Simulation summary

compound, space group, case, theory, remark, result
S6Y5, #12, "(010) surface, 11.5 Å film", r2SCAN+SOC, -, work function φ 2.74 eV
Co4Pt3Rh, #12, -, GAM, -, theoretical energy gap 0.00 eV
Sn2Ge2SeTe3, R3m, "neutral Se-on-Sn antisite (3-fold site), 32-atom cell", HSE06, -, theoretical electronic gap between occupied and empty levels 0.000 eV
PdGeBi, C2/m, "(001) surface, 15.0 Å film", HISS, -, density of states N(E) averaged over approximately E_F ± 0.2 eV 0.368 states/eV per atom
C2GeHf4Zn, #187, -, r2SCAN, -, unit cell dimension a 3.277 Å; unit-cell parameter c 13.83 Å
Ir2SnSr2, #15, -, PBEsol, -, E_f -0.45 eV atom⁻¹
V11Pt, Immm, "(001) surface, 6.2 Å film", HSE06, -, theoretical energy gap 0.00 eV
LaNO2Sc2, #164, -, HSE06, -, density of states N(E) averaged over approximately E_F ± 0.4 eV 0.180 states/eV per atom
Bi5La6Sb, #12, -, PBEsol, -, average volume per atom 35.0 A^3/atom
TeTi5, #65, "neutral O_i, 36-atom cell", BEEF-vdW, -, density of states N(E) averaged over approximately E_F ± 0.4 eV 1.264 states/eV per atom
MnSe6Ti2, #12, "In_Ti, 1 in 6", HSE06, -, density of states N(E) averaged over approximately E_F ± 0.4 eV 0.195 states/eV per atom; spin polarization near E_F 30.70 %; M_tot per cell 8.454 μB; largest local spin magnetic moment μ_spin 3.671 μB
Au4Mg3Y2, #164, "(10-10) surface, 4.1 Å film", MS0, doubtful: it includes the strain energy of another functional's geometry, γ_surf 1.18 J/m^2
PPdSr, #109, "(100) surface, 10.5 Å film", MS1, -, work function φ 3.15 eV
Sr3Pd3Ga2Sn, Amm2, -, HSE06, "doubtful: the cells may differ in a second way, such as a distortion that only some of them made, so their differences needn't come from the stated change", density of states N(E) averaged over approximately E_F ± 0.4 eV 0.347 states/eV per atom; energy relative to the composition-weighted average of SrPdGa and SrPdSn in their P-62m forms -4.373 meV/atom
ordered Hf0.5Zr0.5As0.5P0.5, #187, "S_P, 1 in 8", MACE-MPA-0 (machine-learned potential), -, energy of substitution 0.11 eV
BaCoRhSn2, #129, -, r2SCAN, -, unit cell dimension a 4.591 Å; unit-cell parameter c 10.61 Å; crystal density 7.971 g/cm^3; average nearest-neighbor distance 2.813 Å; avg. distance from Ba to its 18 NNs 3.559 Å